Computed values

formula  system  method  remark  reactive adsorption energy relative to the gas-phase molecule (negative = exothermic) [eV]
Hf(OiPr)4 adsorbed on α-cristobalite SiO2(101) with 4.9 single silanols per nm²  coverage 0.61 per nm², reacted: HfC12H29O4 (with H from the surface, on O)  rev-vdW-DF2//r2SCAN+rVV10  the same calculation in r2SCAN+rVV10 missed its lab check; counts from the monomer, though the vapour can be largely dimers; other products may be lower  -1.98
Co(CO)3(NO) on a Si(100)-(2×1) slab whose dimer atoms each carry one H  coverage 0.85 per nm², reacted: 1 of its O on 1 Si, its N on 1 Si, inserted into a surface bond, and in the surface 1 Si-Si bond opened  rev-vdW-DF2//r2SCAN+rVV10  not checked against measurements; other products may be lower  -0.38